{"formula": "Mn₂RuIr₃", "sg": "P4/mmm", "case": "(001) surface", "xc": "DFT-r2SCAN", "surface energy [J/m2]": 2.76}
{"formula": "Li₄WO₅", "sg": "C2/c", "xc": "DFT-r2SCAN", "energy of formation [eV/atom]": -2.40}